Al<sub>2</sub>Au<sub>3</sub>Ca<sub>2</sub>Pd (P3m1) by r2SCAN => bulk modulus 60 GPa
CSe<sub>4</sub>Y<sub>5</sub> (I4/m) by LDA => formation energy -1.67 eV per atom
O<sub>10</sub>Sr<sub>4</sub>V<sub>3</sub> (I4/mmm) by r2SCAN (remark: not the ground state) => lattice constant a 3.838 Å, lattice constant c 27.97 Å, density 5.345 g/cm³, mean distance to the nearest neighbour 2.082 Å
Mg<sub>4</sub>Pt<sub>2</sub>SrY (Amm2), -1% [100] uniaxial strain by HSE06 => computed band gap 0.00 eV
AlCu<sub>6</sub>Ti<sub>5</sub> (Immm), +1.6% biaxial strain in (010), no Poisson relaxation by EAM (force field) (remark: doubtful: it relaxed to a cell whose proportions differ from the given one's by over 8%) => energy relative to the unstrained cell 4.578 meV/atom, mean in-plane stress, positive in tension 3.035 GPa
AgAu3Hg4S4 (P-1) by r2SCAN => volume 24.8 Å³ per atom
MgCdBe2S4 (P3m1) by PBEsol => mean electron effective mass 0.30 electron masses
BrFeN<sub>3</sub>O<sub>3</sub> (P6<sub>3</sub>mc), at 1 GPa by HSE06+D3 (remark: doubtful) => hole mass (harmonic mean over directions) 3.765 m_e
As<sub>2</sub>B<sub>3</sub>InN<sub>2</sub> (Cm), at 3 GPa by PBEsol => volume 12.4 Å³ per atom
NiW<sub>7</sub> (I4/mmm) by PBEsol => formation energy 0.14 eV per atom
Co<sub>5</sub>Mo<sub>2</sub>Ni<sub>4</sub>W (Pmm2), at 6 GPa by SevenNet-0 (machine-learned potential) => volume 11.5 Å³ per atom
Ti3Cu4 (I4/mmm), -0.75% uniaxial strain along [110] by PBEsol => net magnetic moment 0.05 μB per atom
K<sub>4</sub>Pt<sub>2</sub>SeTe<sub>3</sub> (Cm), under biaxial strain of +1.6% in the (100) plane by r2SCAN => volume 32.0 Å³ per atom
NaPRb<sub>2</sub> (P6<sub>3</sub>/mmc) by vdW-DF3-opt2 (remark: doubtful: the gap is so narrow that the bands may be inverted) => mean electron effective mass 0.11 electron masses
BrCl<sub>2</sub>Rb (R-3m) by rSCAN => hole mass (harmonic mean over directions) 2.258 m_e
RnF3 (P21/c) by DD-RSH-CAM => computed band gap 7.22 eV
Ir<sub>2</sub>Nb (C2/m) by r2SCAN => density 17.23 g/cm³, mean distance to the nearest neighbour 2.716 Å, lattice constant a 10.18 Å, lattice constant b 2.789 Å, lattice constant c 6.703 Å, β of the conventional cell 104.8 °
Ag<sub>2</sub>F<sub>5</sub>In (Cmcm) by r2SCAN+D4 (remark: doubtful: it includes the strain energy of another functional's geometry) => formation energy -1.95 eV per atom
GeMgZn (P6<sub>3</sub>/mmc) by PET-OMAD-S (machine-learned potential) => lowest optical phonon at the zone centre (negative if imaginary) -94.46 cm⁻¹
AsC<sub>2</sub>V<sub>4</sub>Zn (P-6m2) by PET-OMat-S (machine-learned potential) => bulk modulus 158 GPa
Ge<sub>3</sub>La<sub>2</sub>Pt<sub>2</sub>Si (Amm2), -1.5% [001] uniaxial strain by r2SCAN => density of states within about 0.2 eV of the Fermi level 0.334 states/eV per atom, uniaxial stress, positive in tension -1.941 GPa
BiHInK (P3m1) by LDA => volume 26.5 Å³ per atom
Lu<sub>2</sub>Ni<sub>2</sub>O<sub>7</sub> (Fd-3m) by r2SCAN (remark: doubtful: two programs disagree under PBEsol) => bulk modulus 219 GPa
HfMgTi<sub>3</sub>Zr<sub>3</sub> (P3m1) by PET-MAD-S 1.6 (machine-learned potential) => formation energy 0.09 eV per atom